When BaAg2GeSSe3 (P1, no. 1) (+2% axial strain along [100] at fixed cross-section) is calculated with GGA-PBEsol (remark: without LO-TO splitting), the highest-frequency Γ mode without LO–TO splitting is 352 cm-1.
When Zr2Cr3Ir (R-3m) is calculated with mBEEF, the E_form is -0.2 eV atom⁻¹.
When ordered Sc0.5In0.5Zr2N3 (C2/m, no. 12) is calculated with LDA, the N(E) within ~0.4 eV of E_F is 0.243 states/eV per atom.
We ran GGA-PBEsol on Sc2TaC2 (C2/c, no. 15) and found that its incompressibility is 150 GPa.
When BeZn4SSe4 (R3m, no. 160) is calculated with MACE-MPA-0 (machine-learned potential), the softest optical mode frequency at q = 0 (negative if unstable) is 40.85 cm-1.
We ran HSE06 on ordered Ga1.5Al0.5NAs (Cm, no. 8) and found that its average volume per atom is 16 Å³/atom.
When Cr3Co4Zn (R-3m, no. 166) is calculated with BEEF-vdW, the N(E) within ~0.2 eV of E_F is 0.909 states/eV per atom, the electron spin polarization in an energy window around E_F is 92.70 % and the largest local spin magnetic moment μ_spin is 1.418 μ_B.
We ran SevenNet-0+D3(BJ) (machine-learned potential) on SrAcAlO4 (I4mm) and found that its average volume per atom is 13 Å³/atom.
When ordered MgGe0.5Si0.5 (Amm2, no. 38) is calculated with HISS (remark: doubtful), the average Fermi velocity is 8.283 10⁵ m/s.
We ran PET-OMat-S (machine-learned potential) on MnVCo6Al4 (I4/mmm, no. 139) and found that its E_form is -0.4 eV atom⁻¹.
When TmZn2 (Imma, no. 74) is calculated with r²SCAN (remark: doubtful), the E_form is -0.4 eV atom⁻¹.
When Au2CrO2 (P-3m1, no. 164) (biaxially strained by -1% in the (0001) plane) is calculated with LDA (remark: doubtful), the N(E) within ~0.2 eV of E_F is 0.526 states/eV per atom.